Calculated properties

The band of the bend of OH bonded to Si (mixed with the Si-O stretch of OH bonded to Si; 2 modes per cell) at the reacting site before the step O-H* + Hf(NEtMe)4 → O-Hf(NEtMe)3* + HNEtMe on silicon (100)-(2×1) surface with one OH group and one hydrogen atom per dimer and the groups lined up on one side of the row (supercell cross-section 1.2 nm²) was studied in PBEsol (remark: not checked against measurements), where its infrared intensity (per cell, field normal to the surface) equals 26 km/mol.
The band of the bend of OH bonded to Si (mixed with the bend of CH bonded to two C and Hf; Si-O stretch of OH bonded to Si; the lower in wavenumber of 2 such; one mode per cell) at the reacting site before the step O-Hf(C5H5)2Cl* + H2O → O-Hf(C5H5)2(OH)* + HCl (earlier: HfCp2Cl2 binds at O-H and loses Cl as HCl) on SiO2(101) (α-cristobalite, 4.9 single silanols/nm²) (supercell cross-section 1.6 nm²) was studied in PBEsol (remark: not checked against measurements), where its infrared intensity (per cell, field normal to the surface) equals 28 km/mol.